Computed values

| compound | symmetry | case | theory | result |
|---|---|---|---|---|
| Ni₈Ag₂Cu₂SnSb₃ | I4/mmm, no. 139 | - | LDA | density of electronic states g(E) within roughly 0.4 eV on either side of the Fermi level 0.545 states/eV per atom |
| Ca2N | R-3m | C substituting for N, 25% C | PBE | density of electronic states g(E) within roughly 0.4 eV on either side of the Fermi level 0.417 states/eV per atom |
| FeB-type TiSi | Pnma | Ge substituting for Si, 25% Ge | PBE | density of electronic states g(E) within roughly 0.4 eV on either side of the Fermi level 0.409 states/eV per atom |
| NaAlSi | P4/nmm | Mg substituting for Na, 12.5% Mg | PBEsol | density of electronic states g(E) within roughly 0.4 eV on either side of the Fermi level 0.198 states/eV per atom |
| ordered Sn₀.₅Ge₀.₅ | R3̄m, no. 166 | gallium-for-tin substitution, 1 out of 14 | r²SCAN | density of electronic states g(E) within roughly 0.4 eV on either side of the Fermi level 0.173 states/eV per atom |
| W3GeSi5 | Cm | neutral O interstitial, 27-atom cell | PBEsol | density of electronic states g(E) within roughly 0.4 eV on either side of the Fermi level 0.193 states/eV per atom |
| NiAl | R3̄m, no. 166 | +1.6% in-plane biaxial strain, (0001)-oriented (pseudocubic {111}) | PBE | density of electronic states g(E) within roughly 0.4 eV on either side of the Fermi level 0.503 states/eV per atom |
| hexagonal ReB₂ | - | - | LAK | density of electronic states g(E) within roughly 0.4 eV on either side of the Fermi level 0.211 states/eV per atom |
| HfZr₂N₃ | P3̄m1, no. 164 | - | WC | density of electronic states g(E) within roughly 0.4 eV on either side of the Fermi level 0.318 states/eV per atom |
| NbW₃S₄Se₄ | P3m1, no. 156 | neutral vacancy on the tungsten sublattice (site 3 of 3), 36-atom supercell | PBE | density of electronic states g(E) within roughly 0.4 eV on either side of the Fermi level 0.401 states/eV per atom |
| TaSiCSn | Pmm2 | neutral Sn vacancy, 32-atom cell | PBEsol | density of electronic states g(E) within roughly 0.4 eV on either side of the Fermi level 0.451 states/eV per atom |
| TiSn₃Se₈ | C2/m, no. 12 | - | PBE+D3(BJ) | density of electronic states g(E) within roughly 0.4 eV on either side of the Fermi level 0.272 states/eV per atom |
| Hf₃VN₄ | Cmmm, no. 65 | - | r²SCAN | density of electronic states g(E) within roughly 0.4 eV on either side of the Fermi level 0.233 states/eV per atom; spin polarisation of the electronic states near the Fermi level -13.36 %; maximum atom-resolved spin moment 1.700 μ_B |
| ordered Hf₀.₂₅Ti₀.₇₅Si | Pm, no. 6 | arsenic-for-silicon substitution (site 7 of 8), doped with 12.5% arsenic | PBEsol | density of electronic states g(E) within roughly 0.4 eV on either side of the Fermi level 0.408 states/eV per atom |
| alpha-WSi₂ | - | tantalum-for-tungsten substitution, 1-in-9 doping, with -0.5% equibiaxial strain parallel to (001) | PW91 | density of electronic states g(E) within roughly 0.4 eV on either side of the Fermi level 0.173 states/eV per atom |
| TaNbRu6 | C2/m | - | PW91 | density of electronic states g(E) within roughly 0.4 eV on either side of the Fermi level 1.050 states/eV per atom |
| Ga₄Al₃BN₄As₄ | P3m1, no. 156 | antimony-for-arsenic substitution (next to 3 Al and 1 Ga), 1 out of 8 | PBEsol | density of electronic states g(E) within roughly 0.4 eV on either side of the Fermi level 0.167 states/eV per atom |
| Ru₂CoPtSi₈ | P2/m, no. 10 | - | WC | density of electronic states g(E) within roughly 0.4 eV on either side of the Fermi level 0.406 states/eV per atom |
| CaMgNi4 | F-43m | neutral B interstitial, 24-atom cell | PBE | density of electronic states g(E) within roughly 0.4 eV on either side of the Fermi level 0.795 states/eV per atom |
| Mn2CoGaN | P4/mmm | - | LDA (VWN) | density of electronic states g(E) within roughly 0.4 eV on either side of the Fermi level 0.927 states/eV per atom; spin polarisation of the electronic states near the Fermi level -2.94 %; maximum atom-resolved spin moment 1.248 μ_B |
| ZrWS₄ | P6̄m2, no. 187 | indium-for-zirconium substitution, 1 out of 4 | r2SCAN+rVV10 | density of electronic states g(E) within roughly 0.4 eV on either side of the Fermi level 0.153 states/eV per atom |
| ordered Hf₀.₅Zr₀.₅SeTe | P3m1, no. 156 | arsenic-for-selenium substitution (next to 3 Hf), 1 out of 8 | r²SCAN | density of electronic states g(E) within roughly 0.4 eV on either side of the Fermi level 0.187 states/eV per atom |
| lautite (CuAsS) | - | - | LDA | density of electronic states g(E) within roughly 0.4 eV on either side of the Fermi level 0.100 states/eV per atom |
| cuprostibite (Cu₂Sb) | - | tin-for-antimony substitution, 1 out of 8 | PBEsol | density of electronic states g(E) within roughly 0.4 eV on either side of the Fermi level 0.289 states/eV per atom |